formula  space group  system  functional  remark  result
tetragonal BaTiO3  P4mm  vanadium (V, which isn't a vacancy) on Ti's site  HSE06  the perfect host is probably unstable at 0 K  nearest-neighbor V-O distance (charge state -2) 2.10 angstrom; V off-site displacement, q = -2 0.12 angstrom
ferroelectric LiNbO$_{3}$  #161  vanadium replacing Nb  r2SCAN  -  nearest-neighbor V-O distance (charge state 0) 1.73 angstrom; V off-site displacement, q = 0 0.08 angstrom; nearest-neighbor V-O distance (charge state -1) 1.74 angstrom; V off-site displacement, q = -1 0.07 angstrom; nearest-neighbor V-O distance (charge state -2) 1.92 angstrom; V off-site displacement, q = -2 0.09 angstrom